Simulation summary

Task: estimate the DFT-PBEsol result for V3NiPt (Cmcm) (remark: doubtful: the cell and its end members may not have kept one structure).
Answer: mixing enthalpy with respect to I4/mmm V3Ni2 and I4/mmm V3Pt2 -21.91 meV per atom